Calculated properties

Calculations on the LaAsTe (001)/PbClF (001) interface with r2SCAN+rVV10 yield a work of interfacial separation of 0.593 J/m^2, a shortest interfacial contact distance of 2.89 Å and an interface dipole Δ of -0.572 eV.
Calculations on P6/mmm HfB2(10-11) on Pm-3m KZnF3(100) with r2SCAN+rVV10 (remark: this method failed a lab check: work of separation) yield a work of interfacial separation of 1.69 J/m^2.
With r2SCAN+rVV10, we obtain for Cmcm ZrSi2(010) on Aea2 Si2CN4(100) (remark: this method failed a lab check: work of separation) a work of interfacial separation of 2.05 J/m^2.
With r2SCAN+rVV10, we obtain for the Pd (100)/Ti2C (100) interface a work of interfacial separation of 4.20 J/m^2, a shortest interfacial contact distance of 2.12 Å and a work function difference (Pd minus Ti2C) of 1.34 eV.
With r2SCAN+rVV10, we obtain for Fm-3m ScSb(100) on Pm-3m SrMg(100) a work of interfacial separation of 1.36 J/m^2, a shortest interfacial contact distance of 2.92 Å and a work function difference (ScSb minus SrMg) of 0.852 eV.
Calculations on Co (0001) deposited on baddeleyite-type HfO2 (111) with r2SCAN+rVV10 (remark: this method failed a lab check: a work of adhesion's change between two substrates) yield a work of separation (WoS) of 1.30 J/m^2, an interfacial work of adhesion (bounded above by 2γ of the metal) of 1.30 J/m^2 and a contact angle of 119 degrees.
With r2SCAN+rVV10, we obtain for the InGaO3 (11-20)/Pb2ZrTiO6 (110) [perovskite (100)] interface a work of interfacial separation of 2.02 J/m^2, a shortest interfacial contact distance of 1.97 Å and an interface dipole Δ of -0.0759 eV.
Calculations on Fm-3m Al(110) on P6/mmm YSi2(11-20) with r2SCAN+rVV10 yield a work of interfacial separation of 1.33 J/m^2, a shortest interfacial contact distance of 2.47 Å and a work function difference (Al minus YSi2) of 0.479 eV.
With r2SCAN+rVV10, we obtain for the NiSi2 (111)/Tb (0001) interface a work of interfacial separation of 3.47 J/m^2, a shortest interfacial contact distance of 2.68 Å and a work function difference (NiSi2 minus Tb) of 1.28 eV.
With r2SCAN+rVV10, we obtain for the TlCl (110)/TlBr (110) interface a work of interfacial separation of 0.581 J/m^2, a shortest interfacial contact distance of 3.30 Å and an interface dipole Δ of -0.224 eV.
With r2SCAN+rVV10, we obtain for the BaZrO3 (110)/TiO2 (110) (P4_2/mnm) interface, coincidence cell 2 a work of interfacial separation of 0.987 J/m^2, a shortest interfacial contact distance of 1.79 Å and an interface dipole Δ of -1.26 eV.
Calculations on the Mo5Si3 (100)/Zr9S2 (001) interface with r2SCAN+rVV10 yield a work of interfacial separation of 4.13 J/m^2, a shortest interfacial contact distance of 2.62 Å and a work function difference (Mo5Si3 minus Zr9S2) of 0.540 eV.
Calculations on the LiAlGe (110)/CuGaS2 (110) interface with r2SCAN+rVV10 yield a work of interfacial separation of 0.937 J/m^2, a shortest interfacial contact distance of 2.36 Å and an interface dipole Δ of -0.997 eV.
With r2SCAN+rVV10, we obtain for the Au (100)/YCuO2 (11-20) interface (remark: this method failed a lab check: work of separation) a work of interfacial separation of 1.16 J/m^2.
With r2SCAN+rVV10, we obtain for Fm-3m Xe(110) on P21/c Sr2B2O5(001) a work of interfacial separation of 0.152 J/m^2, a shortest interfacial contact distance of 3.52 Å and an interface dipole Δ of -0.100 eV.
With r2SCAN+rVV10, we obtain for Cu (001) deposited on MgO (001) (remark: this method failed a lab check: a work of adhesion's change between two substrates) a work of separation (WoS) of 0.760 J/m^2, an interfacial work of adhesion (bounded above by 2γ of the metal) of 0.763 J/m^2 and a contact angle of 128 degrees. In experiments on Cu on MgO, the work of adhesion is 1.92 J/m² ((100) face, 298 K, solid 7 ML Cu film, roughness factor taken as 1.14, adsorption calorimetry).
With r2SCAN+rVV10, we obtain for the Sr2Nb2O7 (010)/SrY2O4 (001) interface a work of interfacial separation of 0.867 J/m^2, a shortest interfacial contact distance of 2.39 Å and an interface dipole Δ of 0.101 eV.
With r2SCAN+rVV10, we obtain for the CuSe2 (010)/Hf5Te4 (110) interface a work of interfacial separation of 1.19 J/m^2, a shortest interfacial contact distance of 2.57 Å and a work function difference (CuSe2 minus Hf5Te4) of 1.77 eV.
Calculations on the PdAs2 (100)/TiC (100) interface with r2SCAN+rVV10 yield a work of interfacial separation of 1.72 J/m^2, a shortest interfacial contact distance of 1.98 Å and a work function difference (PdAs2 minus TiC) of 0.383 eV.
With r2SCAN+rVV10, we obtain for the hexagonal CdS (10-10)/Ba2SnO4 (001) interface a work of interfacial separation of 0.681 J/m^2, a shortest interfacial contact distance of 2.20 Å and an interface dipole Δ of 2.61 eV.
With r2SCAN+rVV10, we obtain for Cmcm Fe3Al2Si4(010) on P213 CoSi(110) a work of interfacial separation of 3.22 J/m^2, a shortest interfacial contact distance of 2.23 Å and a work function difference (Fe3Al2Si4 minus CoSi) of -0.939 eV.
Calculations on I4/mmm In(110) on Pnma NiSi(011), fit 4 with r2SCAN+rVV10 yield a work of interfacial separation of 1.86 J/m^2, a shortest interfacial contact distance of 2.62 Å and a work function difference (In minus NiSi) of -0.648 eV.
Calculations on P4/mmm TiAl(001) on Ia-3 Sc2O3(110) with r2SCAN+rVV10 (remark: this method failed a lab check: work of separation) yield a work of interfacial separation of 2.06 J/m^2.
Calculations on the CoSi2 (110)/B6O (01-12) interface with r2SCAN+rVV10 (remark: this method failed a lab check: work of separation) yield a work of interfacial separation of 3.11 J/m^2.
With r2SCAN+rVV10, we obtain for R-3m RbLaO2(0001) on P63/mmc BaAgSb(10-12) a work of interfacial separation of 0.199 J/m^2, a shortest interfacial contact distance of 3.71 Å and an interface dipole Δ of -1.45 eV.
With r2SCAN+rVV10, we obtain for I41/amd ZrSiO4(100) on P-3m1 CaZn2P2(0001) a work of interfacial separation of 0.527 J/m^2, a shortest interfacial contact distance of 2.06 Å and an interface dipole Δ of -0.456 eV.
Calculations on the PdTe (10-10)/ZnSe (110) interface with r2SCAN+rVV10 (remark: this method failed a lab check: work of separation) yield a work of interfacial separation of 0.575 J/m^2.
Calculations on Cc Cu2SiS3(010) on F-43m GaSb(110) with r2SCAN+rVV10 yield a work of interfacial separation of 0.552 J/m^2, a shortest interfacial contact distance of 2.41 Å and an interface dipole Δ of 0.728 eV.
Calculations on the B6P (10-11)/InP (110) interface with r2SCAN+rVV10 yield a work of interfacial separation of 2.28 J/m^2, a shortest interfacial contact distance of 2.01 Å and an interface dipole Δ of 1.03 eV.
Calculations on the Pd (111)/CdAs2 (110) interface with r2SCAN+rVV10 (remark: this method failed a lab check: work of separation) yield a work of interfacial separation of 2.42 J/m^2.
With r2SCAN+rVV10, we obtain for the Li (100)/SrPd5 (10-10) interface a work of interfacial separation of 2.92 J/m^2, a shortest interfacial contact distance of 2.32 Å and a work function difference (Li minus SrPd5) of -2.24 eV.
Calculations on the WO3 (001)/Si (100) interface with r2SCAN+rVV10 yield a work of interfacial separation of 2.52 J/m^2, a shortest interfacial contact distance of 1.68 Å and an interface dipole Δ of 1.25 eV.